formula; space group; method; result; experiment
zirconium indium carbide (Zr2InC); R-3m; r²SCAN; "calculated density 6.99 g/cm3; signed distance to the hull of all other phases (positive above) 21 meV/atom; cohesive energy of the solid 6.16 eV atom⁻¹; Fermi-level density of states 0.27 per eV per atom"; Zr2InC (P63/mmc): density 7.1 g/cm³ (theoretical density from lattice parameters)
CuSbTe2; P3m1; r²SCAN; "calculated density 6.41 g/cm3; cohesive energy of the solid 2.82 eV atom⁻¹"; -
bismuth tin telluride (BiSnTe3); R-3; r2SCAN+rVV10; "calculated density 6.60 g/cm3; signed distance to the hull of all other phases (positive above) 41 meV/atom; cohesive energy of the solid 2.92 eV atom⁻¹"; -
TmTh2Pt2AgSn3; P3m1; HSEsol; "calculated density 11.04 g/cm3; signed distance to the hull of all other phases (positive above) 29 meV/atom"; -